DFT results

With r²SCAN+rVV10, we obtain for CsMnAuSe2 in Cmme a calculated band gap of 1.9 eV.
Calculations on KF2 in I4/mmm with PBE0 yield a calculated band gap of 5.0 eV.